formula; symmetry; theory; remark; result; measured
Zn₄FeLu; F4̄3m; PET-OMat-S (machine-learned potential); -; "VRH shear modulus G 49.29 GPa; E_Hill 125.1 GPa; elastic stiffness constant C11 149.1 GPa; elastic stiffness constant C12 60.65 GPa; elastic stiffness constant C44 52.99 GPa; isotropic Poisson ratio (VRH) 0.269"; -
Al₂Co₃Pt₃; Pmmm; EAM (force field); doubtful: it relaxed to a cell whose proportions differ from the given one's by over 8%; "VRH shear modulus G 61.30 GPa; E_Hill 166.7 GPa; isotropic Poisson ratio (VRH) 0.359; longitudinal wave velocity of the polycrystalline aggregate 4.726 km/s; shear sound speed (polycrystalline) 2.214 km/s; θD^el 311.3 K"; -
WO₂; R3m; rev-vdW-DF2; -; "VRH shear modulus G 62.37 GPa; E_Hill 157.2 GPa; elastic stiffness constant C11 528.1 GPa; elastic stiffness constant C12 174.5 GPa; elastic stiffness constant C13 12.95 GPa"; -
CdCu₂GeTe₄; Ama2; MACE-MPA-0 (machine-learned potential); -; "VRH shear modulus G 11.24 GPa; E_Hill 30.70 GPa; highest Gamma-point phonon wavenumber of the calculated cell 180.6 cm-1; energy per atom referenced to the I4̄2m atomic arrangement 53.59 meV per atom; isotropic Poisson ratio (VRH) 0.366; longitudinal wave velocity of the polycrystalline aggregate 3.062 km/s"; -
NiPd₂CoSi₄; Pm; MACE-MPA-0 (machine-learned potential); -; "VRH shear modulus G 67.81 GPa; E_Hill 179.1 GPa; isotropic Poisson ratio (VRH) 0.321; longitudinal wave velocity of the polycrystalline aggregate 6.106 km/s; shear sound speed (polycrystalline) 3.138 km/s; θD^el 441.1 K"; -
Au2AlFeO4; R-3m; PET-OMat-S (machine-learned potential); -; "VRH shear modulus G 76.47 GPa; E_Hill 194.4 GPa; elastic stiffness constant C11 268.0 GPa; elastic stiffness constant C12 65.99 GPa; elastic stiffness constant C13 58.13 GPa; elastic stiffness constant C33 390.4 GPa"; -
K2NiF4-type Ca₂SiO₄; I4/mmm; MACE-MPA-0 (machine-learned potential); -; "VRH shear modulus G 107.2 GPa; E_Hill 262.1 GPa; elastic stiffness constant C11 268.5 GPa; elastic stiffness constant C12 82.31 GPa; elastic stiffness constant C13 108.0 GPa; elastic stiffness constant C33 286.1 GPa"; Ca2SiO4 (phase not stated): Young's modulus 140 GPa
CsCa2BiO5; Immm; PBEsol; -; "VRH shear modulus G 42.79 GPa; E_Hill 111.5 GPa; isotropic Poisson ratio (VRH) 0.303; longitudinal wave velocity of the polycrystalline aggregate 5.101 km/s; shear sound speed (polycrystalline) 2.713 km/s; θD^el 358.6 K"; -